First-principles data

anti-CdCl2-type Cs2O [R-3m, #166], interstitial Li (Li_i), in the growth environment that most promotes this defect
functional: r²SCAN+rVV10 with HSE06 band edges
ΔEf(q = +1) with the Fermi energy at the VBM: -0.99 eV
ΔEf(q = 0) with the Fermi energy at the VBM: 1.23 eV

monoclinic Tb3Si2S8I (20-1) surface [C2/c, #15], S-terminated, with S and S beneath
functional: r2SCAN
surface energy σ: 0.34 J/m^2

Li2Ca [Fd-3m], (111) surface, ending in half a plane of Ca over 3 Li
functional: r2SCAN
E_vac − EF: 2.76 eV

stannite Ag2ZnSnS4, Sn vacancy defect (Vac_Sn), in the growth environment that most promotes this defect
functional: r²SCAN with HSE06 band edges
remark: further charges may be stable
formation energy ΔEf with the Fermi level at the center of the bandgap: 2.47 eV

(Bi0.1As0.9)2Te3 [R-3m, #166], random mixed crystal
functional: r²SCAN+rVV10
enthalpy of formation: -0.01 eV per atom

wurtzstannite Cu2ZnSiSe4, Cu antisite on the Zn site (Cu_Zn), in the growth environment that most promotes this defect
functional: r²SCAN with HSE06 band edges
formation energy ΔEf with the Fermi level at the center of the bandgap: -0.21 eV

orthorhombic CsAs2Se3 [Pnma, #62], Se vacancy defect (Vac_Se), Wyckoff 8d, x = 0.12, y = 0.51, z = 0.34
functional: r²SCAN+rVV10 with HSE06 band edges
remark: further charges may be stable
transition level ε(+/2+) measured from the VBM: 0.62 eV
transition level ε(+/2+) measured down from the CBM: 1.45 eV
transition level ε(0/+) measured from the VBM: 0.80 eV
transition level ε(0/+) measured down from the CBM: 1.28 eV
transition level ε(2−/0) measured from the VBM: 1.59 eV
transition level ε(2−/0) measured down from the CBM: 0.49 eV

tetragonal magnesium indium tin arsenide MgIn2SnAs4 (101) surface [I-42m, #121], terminated by a half-occupied layer of Mg, with As beneath, from the bulk band edges
functional: HSE06
valence band maximum below the vacuum level: 5.16 eV

monoclinic indium gallium zinc oxide InGaZnO4 [P2/m, #10], Si-F pair (Si_Ga–F_i), alloy with ordered site occupancy
functional: PBE0
remark: Si_Ga–F_i(0) can rearrange into a lower defect; Si_Ga–F_i can rearrange into a lower defect; F_i can rearrange into a lower defect
complex binding energy (> 0 is attractive) for Si_Ga⁺ + F_i⁻ ⇌ (Si_Ga-F_i)⁰: 0.36 eV

monoclinic niobium selenide Nb7Se12 [C2/m, #12]
functional: r²SCAN+rVV10
monolayer total magnetic moment: 0.81 μB per formula unit
single-layer thickness (outermost atoms, center to center): 9.90 angstrom
monolayer strain on release from the crystal: 0.0 %
interlayer d-spacing of the bulk: 13.04 angstrom
closest interlayer contact distance: 3.72 angstrom

monoclinic KCeSiS4 (001) surface [P2_1/m, #11], K-terminated, with S beneath, from the bulk band edges
functional: r²SCAN+rVV10
valence band maximum below the vacuum level: 3.05 eV

diamond cubic Si [Fd-3m, #227], B-Zn pair (B_Si–Zn_Si)
functional: HSE06
complex binding energy (> 0 is attractive) for B_Si⁻ + Zn_Si⁺ ⇌ (B_Si-Zn_Si)⁰: 0.47 eV
complex binding energy (> 0 is attractive) for B_Si⁻ + Zn_Si⁰ ⇌ (B_Si-Zn_Si)⁻: 0.25 eV
complex binding energy (> 0 is attractive) for B_Si⁻ + Zn_Si⁻ ⇌ (B_Si-Zn_Si)²⁻: -0.25 eV